Computed values

Formula & System & Method & Lattice constant a [Å] & Mean distance to the nearest neighbour [Å] & Height between the outermost atoms [Å] \\
\hline
K (elemental potassium) & film with its surfaces parallel to the (0001) planes, roughly 8 angstroms thick & DFT (PBE) & 4.675 & 4.675 & 3.844 \\